{"formula": "amorphous Ru72B28 with one added Ti atom", "case": "seeded in the largest open-volume sites and relaxed, site-averaged", "xc": "r²SCAN", "remark": "not checked against measurements; a learned potential made the glass; other atoms move most in some hops", "solution energy at the saddle point of the lowest-barrier hop, relative to bulk Ti [eV]": 0.60}
{"formula": "an extra Sn atom in amorphous Ta50C25N25", "case": "relaxed from the largest voids, mean over sites", "xc": "r²SCAN", "remark": "this method missed its lab check; a learned potential made the glass; other atoms move most in some hops; a lower path may be missing; an estimate, as the glass settled further at some sites; the glass settled further at some sites; single hops understate the barrier to diffusion", "solution energy at the saddle point of the lowest-barrier hop, relative to bulk Sn [eV]": 4.23}
{"formula": "an extra Ag atom in amorphous Ta36Si14N50", "case": "relaxed from the largest voids, mean over sites", "xc": "RPBE on r2SCAN geometries", "remark": "the same calculation in r2SCAN missed its lab check; a learned potential made the glass; other atoms move most in some hops; some hops don't start from their lowest state; the glass settled further at some sites; an estimate, as the glass settled further at some sites; single hops understate the barrier to diffusion", "solution energy at the saddle point of the lowest-barrier hop, relative to bulk Ag [eV]": 3.09}